Calculated properties

| formula | case | method | remark | core-level F 1s binding energy (from the vacuum level of the adsorbate-free surface, calibrated to one measured line) [eV] |
|---|---|---|---|---|
| HfO2 (amorphous, 6.7 surface F per nm²) | F atom (bonded to Xe, and to Hf of the surface) of intact adsorbed XeF2, surface coverage 0.84 nm⁻² | r²SCAN ΔSCF on r²SCAN+rVV10 geometries | its lab check passed, but had no case like this; one small patch, and a learned potential made the glass; the surface is metastable, as it has a lower form; at best metastable, as a reacted form is lower; less sure, as electrons probably drifted into a level that the hole pulls down | 691.72 |